Calculated properties

When Sc6TeO12 [R-3] (at T = 600 K) is calculated with r2SCAN, the κL is 4.1 W m⁻¹ K⁻¹, the lattice thermal conductivity κ_pure of isotopically pure material is 4.1 W m⁻¹ K⁻¹, the lattice contribution to the thermal conductivity with 100 nm grains is 3.3 W m⁻¹ K⁻¹, the lattice thermal diffusivity αL is 1.2 mm²/s, the volumetric specific heat at constant volume is 3.35 MJ/(m³ K) and the Cv-weighted anharmonic phonon linewidth as % of frequency is 4.2.
When Cr2VS4 [Cm] (at T = 600 K) is calculated with r2SCAN, the κL,a is 4.6 W m⁻¹ K⁻¹, the κph ∥ b is 5.9 W m⁻¹ K⁻¹ and the lattice thermal conductivity along the c axis is 4.8 W m⁻¹ K⁻¹.
We ran r2SCAN on SrBiO2Br [Cmcm] (at 300 K) and found that its κL is 3.3 W m⁻¹ K⁻¹, its lattice thermal conductivity κ_pure of isotopically pure material is 3.3 W m⁻¹ K⁻¹, its lattice contribution to the thermal conductivity with 100 nm grains is 2.7 W m⁻¹ K⁻¹, its lattice thermal diffusivity αL is 1.9 mm²/s, its volumetric specific heat at constant volume is 1.72 MJ/(m³ K) and its Cv-weighted anharmonic phonon linewidth as % of frequency is 2.3.
Measurements on Bi2Te3 (R-3m) find a thermal conductivity of 1.45 W/(m K) (single crystal, in the basal plane) and a thermal conductivity of 1.01 W/(m K) (single crystal, along c, lattice part). We ran r²SCAN+rVV10 on Bi2Te3 [R3m] (at T = 300 K) and found that its κL,a is 2.2 W m⁻¹ K⁻¹, its κph ∥ b is 2.2 W m⁻¹ K⁻¹ and its lattice thermal conductivity along the c axis is 0.69 W m⁻¹ K⁻¹.
We ran r²SCAN+rVV10 on PtSe2O5 [C2/c] (at T = 600 K) and found that its κL,a is 1.2 W m⁻¹ K⁻¹, its κph ∥ b is 1.7 W m⁻¹ K⁻¹ and its lattice thermal conductivity along the c axis is 2.5 W m⁻¹ K⁻¹.
When NiSiF6 [R-3] (at T = 600 K) is calculated with r²SCAN+U, the κL is 4.4 W m⁻¹ K⁻¹, the lattice thermal conductivity κ_pure of isotopically pure material is 4.5 W m⁻¹ K⁻¹, the lattice contribution to the thermal conductivity with 100 nm grains is 3.7 W m⁻¹ K⁻¹, the lattice thermal diffusivity αL is 1.3 mm²/s, the volumetric specific heat at constant volume is 3.53 MJ/(m³ K) and the Cv-weighted anharmonic phonon linewidth as % of frequency is 3.8.
When Y2NiMnO6 [P21/c] (at T = 300 K) is calculated with r²SCAN+U, the κL is 7.5 W m⁻¹ K⁻¹, the lattice thermal conductivity κ_pure of isotopically pure material is 7.5 W m⁻¹ K⁻¹, the lattice contribution to the thermal conductivity with 100 nm grains is 4.8 W m⁻¹ K⁻¹, the lattice thermal diffusivity αL is 2.5 mm²/s, the volumetric specific heat at constant volume is 2.95 MJ/(m³ K) and the Cv-weighted anharmonic phonon linewidth as % of frequency is 1.6.
We ran r²SCAN+rVV10 on KSnAs [P63mc] (at T = 300 K) and found that its κL is 3.4 W m⁻¹ K⁻¹, its lattice thermal conductivity κ_pure of isotopically pure material is 3.5 W m⁻¹ K⁻¹, its lattice contribution to the thermal conductivity with 100 nm grains is 2.3 W m⁻¹ K⁻¹, its lattice thermal diffusivity αL is 2.7 mm²/s, its volumetric specific heat at constant volume is 1.29 MJ/(m³ K) and its Cv-weighted anharmonic phonon linewidth as % of frequency is 1.5.